DFT results

first transition state in the aqueous cleavage of the Ti-O bond of Ti(OH)3-OTi(OH)3 (a cluster model of TiO2) by HO2⁻ (keeping its O-O bond), 3 further explicit waters, etchant at 1 mol/L, a path on which the metal first binds the new group; at this point: Ti-O forms by B3LYP-D4/C-PCM → unsigned wavenumber of the imaginary mode 55 cm⁻¹
transition state of the gas-phase addition Mo((CH3)3CN)2Cl2 + H2O → Mo((CH3)3CNH)((CH3)3CN)(OH)Cl2, singlet path by ωB97X-D3(BJ) → imag. freq. (abs. value) 1438 cm⁻¹, Hirshfeld charge of the first reactant fragment 0.13 e
transition state of the gas-phase protolysis MoO2Br2 + CH3C(O)OH → MoO2(CH3C(O)O)Br + HBr, singlet path by ωB97X-D3(BJ) → imag. freq. (abs. value) 47 cm⁻¹, Hirshfeld charge of the first reactant fragment 0.05 e
transition state of the gas-phase ligand exchange VOCl3 + SiH3N(CH3)2 → VO(N(CH3)2)Cl2 + SiH3Cl, singlet path by ωB97X-D3(BJ) → imag. freq. (abs. value) 81 cm⁻¹, Hirshfeld charge of the first reactant fragment -0.09 e
second transition state in the aqueous cleavage of the Hf-N bond of Hf(OH)3-NH2 (a cluster model of the oxidised surface of a nitride of Hf) by HF with H3O⁺, 3 further explicit waters, etchant at 1 mol/L, its parts already together, a path on which the metal first binds the new group; at this point: Hf-N breaks by B3LYP-D4/C-PCM → unsigned wavenumber of the imaginary mode 165 cm⁻¹